Simulation summary

[r2SCAN+rVV10] half-Heusler ScPdSb (F-43m): formation energy from the elements = -1.14 eV per atom
[r2SCAN] Cs3HgCl5 (I4/mcm, no. 140): formation energy from the elements = -1.81 eV per atom
[r2SCAN] LaRu2As2 (I4/mmm, no. 139): formation energy from the elements = -0.86 eV per atom
[HSE06] CuZn2AlS4 (I-42m, no. 121): formation energy from the elements = -0.98 eV per atom
[optB86b-vdW] Ca4(SeO3)Se3 (R3m): formation energy from the elements = -2.00 eV per atom
[r2SCAN+rVV10] Mg(OH)F (Pnma): formation energy from the elements = -2.66 eV per atom
[r2SCAN] Cs2Nb3TcO12 (Pmn21, no. 31): formation energy from the elements = -2.49 eV per atom
[r2SCAN] LiMgAuSb (F-43m, no. 216): formation energy from the elements = -0.28 eV per atom